Calculated properties

Compound; Functional; Remark; Result
Co2MnSn (110) (Fm-3m)/Fe2B (101) (I4/mcm) interface; r²SCAN+rVV10; -; "interface separation energy 3.80 J m⁻²; minimum atom–atom distance between film and substrate 2.07 Å; contact potential difference (CPD) 0.34 eV"
Nb3Au (110) (Pm-3n)/Rb3AuO (110) (Pm-3m) interface; r²SCAN+rVV10; this method failed a lab check: work of separation; interface separation energy 2.00 J m⁻²
Nb5N6 (0001) (P6_3/mcm)/BaAl2O4 (0001) (P6_322) interface; r²SCAN+rVV10; this method failed a lab check: work of separation; interface separation energy 3.61 J m⁻²
BaAg2 (011) (Imma)/Zr3GeO8 (101) (I-42m) interface; r²SCAN+rVV10; this method failed a lab check: work of separation; interface separation energy 1.70 J m⁻²